Task: estimate the r2SCAN result for zirconium aluminum oxide (Zr3AlO) (Cmcm).
Answer: resistivity at 300 K of a square wire 8 nm wide in r2SCAN, with any correction for spin-orbit coupling 25.0 μΩ cm, Drude lifetime of the electrons at 300 K 9.76 fs, phonon-limited resistivity at 77 K by Ziman's formula in r2SCAN, with any correction for spin-orbit coupling 4.96 μΩ cm, plasma energy in r2SCAN 3.61 eV, rise of the phonon-limited resistivity with temperature at 300 K in r2SCAN, with any correction for spin-orbit coupling 0.382 % per K and ratio of the highest to the lowest resistivity by direction in r2SCAN, with any correction for spin-orbit coupling 6.73

Q: What does Boltzmann equation in r2SCAN give for manganese tantalum oxide (MnTaO4) (P21/c) (temperature: 300) (remark: without scattering by spins)?
A: The mean lattice thermal conductivity in r2SCAN at 300 K is 5.11 W/(m K), the lattice thermal conductivity in its worst direction at 300 K by the Boltzmann equation in r2SCAN is 4.52 W/(m K) and the ratio of the best direction's lattice thermal conductivity to the worst's at 300 K by the Boltzmann equation in r2SCAN is 1.29.